First-principles data

When an O-vacancy defect near the Hf<sub>0.5</sub>Zr<sub>0.5</sub>O<sub>2</sub>(100) (orthorhombic)/Al<sub>2</sub>O<sub>3</sub> (amorphous) interface (depth 5.9 Å into o-Hf<sub>0.5</sub>Zr<sub>0.5</sub>O<sub>2</sub> measured from interface 1, 1 Hf + 2 Zr coordination) is calculated with r2SCAN meta-GGA (remark: one site in one model; a metastable level in HSE06; the same calculation in HSE06 missed its lab check), the CTL (+1/0) relative to the o-Hf<sub>0.5</sub>Zr<sub>0.5</sub>O<sub>2</sub> VBM is 3.37 eV, the CTL (0/-1) relative to the o-Hf<sub>0.5</sub>Zr<sub>0.5</sub>O<sub>2</sub> VBM is 4.24 eV and the CTL (-1/-2) relative to the o-Hf<sub>0.5</sub>Zr<sub>0.5</sub>O<sub>2</sub> VBM is 4.20 eV. When a (V_O + 2H) defect near the interface of orthorhombic Hf<sub>0.5</sub>Zr<sub>0.5</sub>O<sub>2</sub>(100) on an amorphous SiO<sub>2</sub> layer (offset 3.0 Å from interface no. 1 toward the interior of the orthorhombic Hf<sub>0.5</sub>Zr<sub>0.5</sub>O<sub>2</sub>) is calculated with HSE06 hybrid DFT (remark: one site in one model; a metastable level; the passivant doesn't stay bonded at the defect; a nearby site is lower; a lower state of another sort isn't counted; its depth differs with its charge; this method missed its lab check), the CTL (+4/+3) relative to the o-Hf<sub>0.5</sub>Zr<sub>0.5</sub>O<sub>2</sub> VBM is 3.47 eV.